Relaxed structures from a DFT study of an As dangling bond (backed by two Ga and one In) near the interface of Al2O3 on In0.5Ga0.5As(110)

They can include metastable forms and reference structures, such as a clean host or a free molecule. Learned potentials proposed many of the starting structures, and made any amorphous part.

A reaction's end (Al60As54FGa30H5In24O90), relaxed in HSE06:
264
Lattice="11.849 0 0 0 12.4576 0 0.4713 -0.3127 30.4117" pbc="T T T"
H 5.053 12.368 0.004
H 4.316 12.297 0.109
As 1.619 4.112 0.175
As 1.604 8.197 0.21
As 7.341 8.256 0.172
As 7.795 4.171 0.431
As 1.55 12.402 0.362
Ga 3.08 6.161 0.509
Ga 9.074 1.974 0.626
Ga 8.893 6.468 0.66
Ga 8.949 10.002 0.709
Ga 2.678 2.063 0.931
Ga 2.658 10.267 0.912
As 7.78 12.292 0.915
In 0.199 4.125 2.383
F 8.794 12.332 2.404
In 6.091 4.131 2.51
In 0.257 8.175 2.457
In 6.048 8.191 2.473
As 4.426 6.14 2.597
As 10.409 6.179 2.574
In 0.111 12.335 2.554
As 10.472 2.041 2.658
As 4.421 2.087 2.655
As 4.376 10.22 2.664
As 10.438 10.184 2.671
In 5.802 12.366 2.786
As 1.66 4.085 4.605
As 7.628 4.061 4.636
Ga 8.997 6.145 4.649
As 1.708 8.172 4.644
As 7.594 8.199 4.609
Ga 3.03 2.02 4.727
Ga 8.974 1.977 4.687
Ga 3.106 6.114 4.678
Ga 3.037 10.26 4.747
Ga 8.966 10.266 4.691
As 1.701 12.358 4.659
As 7.56 12.356 4.762
In 6.034 4.038 6.731
In 11.93 4.045 6.697
As 10.336 6.116 6.732
In 6.022 8.181 6.715
In 11.93 8.186 6.692
As 10.348 10.271 6.737
In 11.943 12.349 6.726
As 4.402 1.986 6.79
As 10.345 1.962 6.755
As 4.433 6.104 6.752
As 4.424 10.256 6.787
In 5.978 12.357 6.836
Ga 3.014 1.97 8.848
Ga 8.987 1.952 8.841
As 1.645 4.037 8.807
As 7.618 4.021 8.82
Ga 3.032 6.103 8.791
Ga 8.978 6.105 8.815
As 1.663 8.179 8.777
As 7.618 8.183 8.795
Ga 3.033 10.252 8.831
Ga 8.977 10.267 8.798
As 1.669 12.335 8.819
As 7.608 12.342 8.876
As 4.434 6.085 10.819
In 5.989 -0.112 10.94
As 4.39 1.946 10.914
As 10.328 1.937 10.935
In 6.005 3.998 10.888
In 11.928 4.009 10.915
As 10.337 6.09 10.896
In 6.017 8.162 10.87
In 11.926 8.18 10.857
As 4.438 10.242 10.869
As 10.323 10.257 10.863
In 11.94 12.325 10.909
Ga 3.084 6.087 12.867
Ga 8.915 6.056 12.935
As 1.72 8.166 12.893
Ga 8.865 10.282 12.864
Ga 3.076 1.927 13.025
Ga 8.936 1.923 13.009
As 1.726 4.014 12.964
As 7.543 3.994 13.007
As 7.573 8.146 12.969
Ga 3.126 10.232 12.957
As 1.733 12.287 12.965
As 7.511 -0.111 13.058
In 11.801 8.162 14.812
As 10.25 10.223 14.847
In 11.865 12.253 14.928
As 10.452 1.948 14.995
In 12.007 4.019 15.049
As 10.329 6.027 14.956
As 4.35 6.084 14.978
As 4.497 10.25 15.046
In 5.974 4.015 15.134
In 5.996 8.118 15.076
As 4.434 1.924 15.152
In 6.169 -0.1 15.368
Ga 2.549 6.337 16.66
Ga 2.76 9.938 16.762
Ga 8.943 10.242 16.93
Ga 2.814 1.956 17.022
As 7.89 3.801 16.983
Ga 8.984 5.997 17.027
As 1.678 12.221 16.966
As 1.07 8.199 17.079
As 7.582 8.051 17.191
Ga 9.564 1.751 17.303
As 1.469 4.154 17.324
As 7.81 -0.058 17.444
H 3.49 9.501 18.212
H 7.126 3.885 18.287
O 3.55 6.672 18.25
O 10.367 10.005 18.287
O 10.742 2.825 18.457
O 9.953 5.55 18.842
O 3.414 1.481 18.902
O 10.506 0.491 19.007
O 4.98 4.13 19.108
Al 11.308 4.431 19.067
Al 11.027 11.358 19.197
Al 2.128 0.159 19.309
Al 3.82 5.387 19.394
Al 3.867 8.014 19.369
Al 7.073 8.494 19.63
O 5.268 9.113 19.585
Al 9.77 9.144 19.735
O 8.088 9.918 19.689
O 0.823 11.207 19.77
Al 11.176 1.836 19.943
O 8.797 7.704 19.871
Al 4.023 2.756 19.968
O 6.304 11.625 20.084
O 2.801 4.166 20.212
Al 9.007 6.069 20.247
O 3.257 11.29 20.209
O 1.123 1.396 20.258
O 2.301 8.396 20.303
O 5.944 2.365 20.41
Al 6.241 4.085 20.36
O 0.715 5.749 20.407
O 4.563 6.656 20.405
Al 4.917 10.653 20.382
O 7.354 5.44 20.511
Al 1.936 10.125 20.53
O 10.965 3.634 20.723
O 11.306 8.58 20.677
Al 6.339 0.742 20.756
O 10.105 10.784 20.76
Al 8.123 11.253 20.756
Al 0.816 7.438 20.876
O 8.071 0.587 21.096
O 6.749 8 21.404
Al 1.672 4.673 21.471
Al 5.912 6.411 21.548
O 10.691 1.227 21.668
O 3.56 2.198 21.65
Al 1.872 1.839 21.78
O 5.41 4.596 21.853
O 9.849 5.972 21.859
Al 11.22 9.992 21.966
O 5.258 0.462 22.068
O 1.232 9.998 22.148
O 5.012 10.233 22.137
Al 9.041 1.461 22.217
Al 10.246 4.247 22.224
O 7.785 10.544 22.395
O 1.16 3.254 22.503
O 8.778 3.19 22.598
Al 6.499 9.3 22.556
O 2.631 5.493 22.702
O 0.595 7.129 22.699
O 1.438 0.553 22.946
Al 11.492 0.466 23.041
Al 4.834 2.024 22.97
Al 10.657 7.2 22.984
O 5.186 6.659 23.128
O 10.455 8.929 23.181
Al 4.786 11.664 23.247
Al 4.328 5.088 23.302
O 11.078 11.286 23.289
O 8.975 0.489 23.693
O 11.163 4.433 23.706
Al 1.988 9.715 23.715
O 2.91 8.234 23.835
O 6.472 2.027 23.866
Al 1.981 6.673 23.899
Al 7.987 11.445 23.947
O 4.3 3.472 24.014
O 4.111 0.792 24.142
Al 7.63 3.352 24.094
O 3.218 10.961 24.129
O 6.172 8.767 24.18
O 6.287 11.751 24.188
O 11.207 1.61 24.345
Al 0.495 3.043 24.278
Al 4.548 7.695 24.384
Al 2.371 0.606 24.471
O 6.952 4.798 24.637
O 10.153 6.752 24.607
Al 10.747 10.088 24.591
O 2.087 2.283 24.938
O 3.622 6.07 24.888
O 0.723 9.736 24.911
O 8.902 10.34 24.95
Al 6.044 0.745 25.243
Al 9.539 1.337 25.203
Al 11.264 5.382 25.245
O 8.853 2.973 25.334
O 0.934 6.441 25.38
Al 3.718 2.839 25.547
O 12.117 3.883 25.839
O 7.759 0.533 25.921
Al 6.58 8.532 25.893
O 2.078 -0.144 26.032
Al 3.339 11.076 25.969
O 7.554 7.042 26.063
Al 9.303 7.065 26.139
O 4.847 8.201 26.105
O 5.029 1.842 26.315
Al 6.873 5.347 26.27
O 4.946 11.499 26.293
O 10.8 10.349 26.37
Al 3.806 5.657 26.619
O 3.017 4.031 26.714
O 10.23 5.685 26.743
O 2.545 9.753 26.815
Al 0.679 9.982 26.764
Al 9.014 10.133 26.773
O 10.109 1.453 26.858
O 7.17 9.85 26.898
Al 9.011 3.096 27.138
O 5.394 5.471 27.055
Al 1.211 6.855 27.128
Al 1.347 3.707 27.229
O 9.477 8.402 27.267
O 2.927 7.007 27.418
O 7.752 4.343 27.465
Al 3.77 8.607 27.49
O 12.179 8.31 27.574
Al 7.971 0.391 27.677
Al 5.791 10.767 27.655
Al 1.784 0.361 27.802
O 0.967 2.014 27.801
O 0.774 5.305 27.934
O 0.526 11.498 27.949
O 9.099 11.503 27.968
Al 4.978 1.235 28.059
O 6.337 -0.085 28.239
Al 11.108 1.89 28.223
O 3.413 0.571 28.259
O 8.078 2.029 28.256
O 10.429 3.543 28.295
Al 10.887 5.244 28.332
O 4.785 9.607 28.446
Al 10.69 8.277 28.603
Al 6.972 3.35 28.828
Al 10.751 11.511 28.778
O 5.46 2.594 28.987
O 10.524 6.631 29.334
O 10.708 0.745 29.478
O 10.593 9.834 29.472
H 4.62 5.858 29.764

A reaction's end (Al60As54FGa30H3In24O90), relaxed in HSE06:
262
Lattice="11.849 0 0 0 12.4576 0 0.4713 -0.3127 30.4117" pbc="T T T"
As 1.659 4.143 0.142
As 1.637 8.23 0.18
As 7.346 8.255 0.166
As 1.626 12.448 0.315
As 7.797 4.173 0.418
Ga 3.113 6.198 0.485
Ga 9.07 1.975 0.615
Ga 8.899 6.467 0.652
Ga 8.955 9.992 0.704
Ga 2.721 10.306 0.83
Ga 2.752 2.107 0.88
As 7.779 12.293 0.878
In 0.229 4.149 2.347
In 0.285 8.205 2.424
F 8.812 12.343 2.36
In 6.115 4.17 2.507
In 6.068 8.22 2.469
In 0.155 12.365 2.498
As 4.453 2.126 2.635
As 10.5 2.062 2.618
As 4.445 6.174 2.585
As 10.437 6.204 2.551
As 10.469 10.218 2.642
As 4.401 10.256 2.613
In 5.821 12.401 2.733
As 1.685 4.127 4.577
As 7.664 4.106 4.619
Ga 9.034 6.189 4.632
As 1.73 8.218 4.618
As 7.632 8.245 4.589
As 1.724 12.402 4.622
Ga 9.004 2.015 4.651
Ga 3.054 2.062 4.705
Ga 3.126 6.158 4.662
Ga 3.061 10.307 4.698
Ga 8.999 10.318 4.667
As 7.58 12.401 4.718
In 0.124 -0.05 6.696
As 10.373 2.018 6.72
In 0.113 4.099 6.674
In 6.064 4.097 6.71
As 4.462 6.162 6.732
As 10.369 6.172 6.717
In 0.112 8.245 6.676
In 6.055 8.237 6.691
As 4.455 10.312 6.731
As 10.377 10.329 6.717
In 6.009 -0.043 6.801
As 4.433 2.043 6.766
As 1.705 -0.053 8.785
As 7.638 -0.047 8.844
Ga 3.055 2.038 8.832
Ga 9.015 2.022 8.805
As 1.683 4.105 8.782
As 7.645 4.092 8.801
Ga 3.064 6.174 8.774
Ga 9.01 6.172 8.802
As 1.693 8.248 8.764
As 7.649 8.248 8.774
Ga 3.067 10.32 8.773
Ga 9.007 10.334 8.78
As 4.456 6.165 10.813
In 6.048 8.235 10.849
As 4.475 10.323 10.797
As 10.357 10.332 10.845
In 11.969 -0.052 10.872
In 6.029 -0.034 10.917
As 4.429 2.027 10.907
As 10.366 2.024 10.887
In 6.042 4.089 10.879
In 11.969 4.09 10.891
As 10.375 6.169 10.885
In 11.963 8.257 10.857
As 1.745 -0.086 12.935
Ga 3.104 6.176 12.867
As 1.747 8.26 12.901
Ga 3.154 10.324 12.867
Ga 8.907 10.354 12.853
As 7.576 -0.013 13.02
Ga 3.104 2.002 13.017
Ga 8.972 2.03 12.952
As 1.756 4.094 12.95
As 7.595 4.109 12.993
Ga 8.986 6.171 12.951
As 7.603 8.23 12.954
In 11.846 -0.11 14.88
As 10.455 2.056 14.947
In 11.939 8.324 14.931
As 10.266 10.293 14.861
As 4.576 10.391 14.882
In 12.036 4.108 15.034
As 4.371 6.166 14.981
As 10.427 6.175 14.987
In 5.998 8.216 15.044
In 5.984 4.087 15.09
As 4.447 1.996 15.155
In 6.229 -0.004 15.317
Ga 2.603 6.454 16.697
Ga 3.01 10.297 16.738
As 1.615 -0.093 16.923
Ga 8.932 10.28 16.936
Ga 2.798 2.031 17.024
As 7.886 3.875 16.951
Ga 9.009 6.052 16.999
As 1.361 8.48 17.141
Ga 9.526 1.837 17.234
As 7.57 8.088 17.172
As 1.478 4.252 17.325
As 7.816 0.003 17.443
H 3.959 10.395 18.009
H 7.119 3.989 18.249
O 3.58 6.633 18.333
O 10.331 9.973 18.299
O 10.755 2.784 18.436
O 9.954 5.529 18.844
O 3.394 1.448 18.901
O 10.46 0.446 19.073
O 4.979 4.057 19.143
Al 11.296 4.392 19.051
Al 10.988 11.321 19.22
Al 2.098 0.133 19.289
Al 3.791 5.279 19.408
Al 3.862 7.844 19.575
Al 7.039 8.438 19.62
O 5.165 9.021 19.584
Al 9.738 9.093 19.736
O 8.048 9.864 19.695
O 0.798 11.164 19.735
Al 11.152 1.795 19.949
O 8.761 7.65 19.875
Al 4.019 2.676 19.995
O 6.267 11.559 20.073
O 2.779 4.077 20.235
O 1.099 1.352 20.269
Al 8.998 6.017 20.25
O 2.302 8.365 20.35
Al 4.856 10.607 20.335
O 3.202 11.275 20.256
O 5.933 2.292 20.421
Al 6.234 4.01 20.402
O 0.731 5.713 20.431
O 7.345 5.375 20.537
O 4.525 6.497 20.519
Al 1.893 10.102 20.544
O 10.937 3.594 20.713
O 11.284 8.526 20.682
Al 6.314 0.667 20.764
O 10.069 10.717 20.777
Al 8.099 11.189 20.773
Al 0.796 7.394 20.909
O 8.042 0.514 21.119
O 6.696 7.94 21.393
Al 1.662 4.615 21.492
Al 5.935 6.315 21.605
O 10.669 1.197 21.697
O 3.543 2.136 21.678
Al 1.85 1.783 21.792
O 5.441 4.499 21.919
O 9.833 5.919 21.866
Al 11.183 9.935 21.982
O 5.237 0.405 22.079
O 4.975 10.178 22.107
Al 9.012 1.4 22.232
Al 10.222 4.186 22.23
O 1.192 9.953 22.159
O 7.754 10.476 22.403
O 1.135 3.198 22.517
Al 6.452 9.248 22.549
O 8.748 3.133 22.605
O 2.621 5.431 22.725
O 0.574 7.082 22.721
O 1.415 0.5 22.964
Al 4.818 1.964 22.995
Al 10.635 7.144 22.998
Al 11.468 0.415 23.058
O 5.191 6.587 23.172
O 10.427 8.871 23.194
Al 4.756 11.599 23.237
Al 4.319 5.022 23.337
O 11.043 11.235 23.298
O 8.941 0.429 23.712
O 11.134 4.375 23.716
Al 1.965 9.66 23.724
O 2.89 8.178 23.834
O 6.447 1.959 23.886
Al 1.964 6.615 23.916
O 4.276 3.41 24.045
Al 7.953 11.382 23.955
Al 7.596 3.289 24.105
O 3.206 10.894 24.139
O 4.091 0.728 24.162
O 6.135 8.723 24.179
O 6.252 11.678 24.189
Al 0.47 2.988 24.295
O 11.184 1.552 24.369
Al 4.525 7.642 24.402
Al 2.347 0.562 24.488
O 6.933 4.743 24.648
O 10.126 6.696 24.615
Al 10.719 10.037 24.601
O 3.597 6.022 24.909
O 0.697 9.686 24.916
O 2.064 2.235 24.957
O 8.87 10.277 24.958
Al 9.511 1.278 25.216
Al 5.993 0.659 25.268
O 8.821 2.909 25.344
Al 11.237 5.327 25.256
O 0.907 6.389 25.388
Al 3.695 2.784 25.577
O 7.711 0.46 25.949
O 12.093 3.834 25.853
Al 6.554 8.495 25.895
O 2.06 -0.197 26.044
Al 3.33 11.034 25.978
O 7.526 7 26.063
Al 9.275 7.019 26.144
O 4.823 8.165 26.12
O 5.014 1.797 26.338
Al 6.85 5.301 26.276
O 4.939 11.475 26.31
O 10.775 10.316 26.377
Al 3.782 5.608 26.638
O 2.994 3.984 26.734
O 10.198 5.637 26.75
O 2.528 9.711 26.819
Al 0.66 9.945 26.767
Al 8.986 10.091 26.78
O 10.079 1.401 26.869
O 7.14 9.807 26.912
Al 8.982 3.041 27.146
O 5.374 5.427 27.065
Al 1.185 6.811 27.133
Al 1.325 3.664 27.248
O 9.454 8.36 27.265
O 2.901 6.96 27.427
O 7.728 4.295 27.47
Al 3.741 8.563 27.508
O 12.156 8.27 27.57
Al 7.929 0.338 27.705
Al 5.767 10.726 27.682
Al 1.767 0.312 27.829
O 0.95 1.969 27.81
O 0.743 5.265 27.94
O 0.508 11.45 27.955
O 9.07 11.457 27.98
Al 4.967 1.196 28.08
O 3.404 0.532 28.248
Al 11.091 1.844 28.22
O 6.302 -0.138 28.308
O 8.043 1.982 28.268
O 10.406 3.494 28.297
Al 10.858 5.198 28.336
O 4.749 9.575 28.465
Al 10.67 8.241 28.599
Al 6.949 3.315 28.841
Al 10.729 11.472 28.77
O 5.437 2.554 29.019
O 10.511 6.597 29.332
O 10.701 0.701 29.476
O 10.585 9.798 29.465
H 4.665 5.894 29.753
